First-principles data

Compound	System	Functional	Remark	Result
unpassivated (0001) face of hexagonal La₂O₃	ordered monolayer of the phosphonic acid C10H6F17O3P (R-PO(OH)2 → RPO3H* + H*, R = 1H,1H,2H,2H-perfluorodecyl, H* on a surface anion), 2-molecule cell, 2.99 molecules/nm²	optB88-vdW on rev-vdW-DF2 geometries	not checked against measurements; protons moved, so the layer isn't quite the equation's product; includes a rearrangement of the surface	reaction energy per molecule relative to the uncoated surface and gas-phase molecules (negative = favorable) -4.84 eV
bare rutile SnO2(110)	ordered monolayer of the sulfonic acid C12H26O3S (R-SO3H → RSO3* + H*, R = dodecyl, H* on a surface anion), 3.11 molecules per nm², 2 per cell	r2SCAN+rVV10 on rev-vdW-DF2 geometries	not checked against measurements; sensitive to the slab's thickness	reaction energy per molecule relative to the uncoated surface and gas-phase molecules (negative = favorable) -3.96 eV
unmodified GaN (101̄0) surface	ordered monolayer of the carboxylic acid C5H10O2 (R-COOH → RCOO* + H*, R = butyl, H* on a surface anion), 2-molecule cell, 4.06 molecules/nm²	r2SCAN+rVV10 on rev-vdW-DF2 geometries	not checked against measurements	reaction energy per molecule relative to the uncoated surface and gas-phase molecules (negative = favorable) -3.65 eV
bare Cu(100)	ordered monolayer of the alcohol C10H5F17O (R-OH → RO* + ½ H2, R = 1H,1H,2H,2H-perfluorodecyl), 3.16 molecules per nm², 1 per cell	optB88-vdW on rev-vdW-DF2 geometries	not checked against measurements	reaction energy per molecule relative to the uncoated surface and gas-phase molecules (negative = favorable) -1.56 eV
unmodified TiN (100) surface	ordered monolayer of the sulfonic acid C10H5F17O3S (R-SO3H → RSO3* + ½ H2, R = 1H,1H,2H,2H-perfluorodecyl), 2-molecule cell, 3.74 molecules/nm²	optB88-vdW on rev-vdW-DF2 geometries	not checked against measurements	reaction energy per molecule relative to the uncoated surface and gas-phase molecules (negative = favorable) -4.07 eV
clean rutile TiO₂(110)	ordered monolayer of the carboxylic acid C9H18O2 (R-COOH → RCOO* + H*, R = octyl, H* on a surface anion), 1-molecule cell, 2.61 molecules/nm²	rev-vdW-DF2	not checked against measurements; sensitive to the slab's thickness	reaction energy per molecule relative to the uncoated surface and gas-phase molecules (negative = favorable) -2.21 eV; energy change per unit area on reaction of the gas with the uncoated surface (negative if energy is released) -5.8 eV/nm²
bare Ru(0001)	ordered monolayer of the thiol C6HF5S (R-SH → RS* + ½ H2, R = pentafluorophenyl), 3.17 molecules per nm², 2 per cell	BEEF-vdW on rev-vdW-DF2 geometries	not checked against measurements; a ring has leant over, and binds through its carbons	reaction energy per molecule relative to the uncoated surface and gas-phase molecules (negative = favorable) -1.87 eV
adsorbate-free Pd(111) surface	ordered monolayer of the thiol C8H18S (R-SH → RS* + ½ H2, R = octyl), 1-molecule cell, 3.81 molecules/nm²	BEEF-vdW on rev-vdW-DF2 geometries	not checked against measurements; r2SCAN+rVV10's magnetism here may be an artefact	reaction energy per molecule relative to the uncoated surface and gas-phase molecules (negative = favorable) -1.62 eV; bare-surface work function Φ_0 5.48 eV
adsorbate-free Al(111) surface	ordered monolayer of the phosphonic acid C8H19O3P (R-PO(OH)2 → RPO3* + H2, R = octyl), 1-molecule cell, 4.84 molecules/nm²	BEEF-vdW on rev-vdW-DF2 geometries	not checked against measurements; a thicker slab binds a little more weakly; the molecules pull a cation off the surface, and may etch it	reaction energy per molecule relative to the uncoated surface and gas-phase molecules (negative = favorable) -4.14 eV
adsorbate-free Pt(111) surface	ordered monolayer of the sulfonic acid C10H5F17O3S (R-SO3H → RSO3* + ½ H2, R = 1H,1H,2H,2H-perfluorodecyl), 1-molecule cell, 2.5 molecules/nm²	optB88-vdW on rev-vdW-DF2 geometries	not checked against measurements	reaction energy per molecule relative to the uncoated surface and gas-phase molecules (negative = favorable) -1.51 eV
unmodified AlN (101̄0) surface	ordered monolayer of the thiol C12H23F3S (R-SH → RS* + H*, R = 12,12,12-trifluorododecyl, H* on a surface anion), 2-molecule cell, 2.59 molecules/nm²	r2SCAN+rVV10 on rev-vdW-DF2 geometries	not checked against measurements	reaction energy per molecule relative to the uncoated surface and gas-phase molecules (negative = favorable) -4.12 eV
unmodified RuAl (110) surface	ordered monolayer of the thiol C18H38S (R-SH → RS* + ½ H2, R = octadecyl), 1-molecule cell, 3.99 molecules/nm²	r2SCAN+rVV10 on rev-vdW-DF2 geometries	not checked against measurements; r2SCAN+rVV10's magnetism here may be an artefact	reaction energy per molecule relative to the uncoated surface and gas-phase molecules (negative = favorable) -3.77 eV; bare-surface work function Φ_0 4.81 eV
adsorbate-free Ag(111) surface	ordered monolayer of the thiol C7H8S (R-SH → RS* + ½ H2, R = benzyl), 2-molecule cell, 3.97 molecules/nm²	rev-vdW-DF2	not checked against measurements; without the metal adatoms that real thiolates bind	reaction energy per molecule relative to the uncoated surface and gas-phase molecules (negative = favorable) -1.08 eV; energy change per unit area on reaction of the gas with the uncoated surface (negative if energy is released) -4.3 eV/nm²
Si(110), with one H on each top Si atom	ordered monolayer of the alkene C10H20 (Si-H* + R-CH=CH2 → Si-CH2CH2R*, R = octyl), 4.79 molecules per nm², 2 per cell	optB88-vdW on rev-vdW-DF2 geometries	not checked against measurements	reaction energy per molecule relative to the uncoated surface and gas-phase molecules (negative = favorable) -2.20 eV
clean monoclinic HfO₂(001)	ordered monolayer of the phosphonic acid C11H26NO3P (R-PO(OH)2 → RPO3H* + H*, R = 11-aminoundecyl, H* on a surface anion), 2-molecule cell, 2.53 molecules/nm²	BEEF-vdW on rev-vdW-DF2 geometries	not checked against measurements; the surface may rebuild to a lower form; protons moved, so the layer isn't quite the equation's product; includes a rearrangement of the surface	reaction energy per molecule relative to the uncoated surface and gas-phase molecules (negative = favorable) -3.56 eV
uncoated θ-TaN(0001) whose outermost layer is Ta	ordered monolayer of the carboxylic acid C9H18O2 (R-COOH → RCOO* + ½ H2, R = octyl), 2-molecule cell, 3.84 molecules/nm²	optB88-vdW on rev-vdW-DF2 geometries	not checked against measurements; the uncoated surface has a lower, rebuilt form; a carboxylate has bent over, and binds through its carbon too	reaction energy per molecule relative to the uncoated surface and gas-phase molecules (negative = favorable) -4.10 eV